AgAlSeS (space group Cc), Ag vacancy / r2SCAN with HSE06 band edges (remark: further charges may be stable) / unpaired electron count at charge 0: 1 / unpaired electron count at charge -1: 0.00
spinel ZnGa<sub>2</sub>O<sub>4</sub>, substitutional Cl on the O site / r2SCAN with HSE06 band edges / (+/0) level relative to the valence band maximum: 4.37 eV / donor ionization energy (+/0): 0.03 eV
monoclinic HfO<sub>2</sub> (space group P2<sub>1</sub>/c), Li in an interstitial position adjacent to substitutional Ti on the Hf site / HSE (remark: some electrons of Li_i(-1) may be the host's own) / complex binding energy (positive means attraction) for Fermi level at the conduction band minimum: 0.66 eV
CuAu<sub>3</sub>(110) slab (space group Pm-3m), half a layer of Au termination above CuAu / r²SCAN / WF: 4.93 eV
cubic In<sub>2</sub>O<sub>3</sub>, substitutional C on the O site adjacent to substitutional Al on the In site / HSE / (4+/2+) level relative to the valence band maximum: 2.25 eV / (4+/2+) level's depth below the conduction band minimum: 0.35 eV
HfTiO4 (space group P2/c), interstitial H, in the growth that favours it most / r2SCAN with HSE06 band edges / energy of formation for net charge +1 with the electron chemical potential at the VBM: -1.96 eV / energy of formation for net charge -1 with the electron chemical potential at the VBM: 5.96 eV
NbSiTe (space group P4/nmm) / r2SCAN+rVV10 / Fermi-level DOS including spin-orbit effects: 0.43 per eV per atom
wurtzite ZnTe (space group P6<sub>3</sub>mc), substitutional I on the Te site, at the chemical potential limit most favorable to the defect / r2SCAN+rVV10 with HSE06 band edges / energy of formation for net charge +1 with the electron chemical potential at the VBM: -0.35 eV / energy of formation for net charge 0 with the electron chemical potential at the VBM: 1.92 eV / energy of formation for net charge -1 with the electron chemical potential at the VBM: 3.84 eV